When SrGaP [Pnma] is calculated with DFT-r2SCAN, the calculated E_gap (HOMO-LUMO) is 0.000 eV.
When Si-site Ga (Ga_Si) (site 5 of 8) in ordered Si₀.₅Ge₀.₃₁₂₅Sn₀.₁₈₇₅ [P3m1] (substitution level 1/24) is calculated with DFT-HSE06, the calculated largest energy gap near the Fermi level is 0.231 eV and the calculated E_gap (HOMO-LUMO) is 0.000 eV.
When a neutral missing As atom (v_As) in rock-salt indium arsenide [Fm3̄m] (32-atom supercell) is calculated with r²SCAN+SOC, the density of states N(E) averaged over approximately EF ± 0.4 eV is 0.416 states/eV per atom.
When a neutral missing O atom (v_O) (next to 5 Cd and 1 Zn) in ordered Cd₀.₇₅Zn₀.₂₅O [Cmmm] (32 atoms per supercell, pure elements as reference) is calculated with DFT-r2SCAN, the defect formation enthalpy ΔHf is 3.36 eV.